DFT results

r2SCAN+rVV10 predicts that P-6m2 ZrTe(10-11) on P42/nmc HfO2(100) (remark: this method failed a lab check: work of separation) has a work of separation of 1.90 J m-2.
r2SCAN+rVV10 predicts that a P42/mnm Ti2N(110)/P4/mmm TiAl(101) junction has a work of separation of 3.23 J m-2, a shortest interfacial contact distance of 2.41 angstrom and a Φ(film) − Φ(substrate) of -0.96 eV.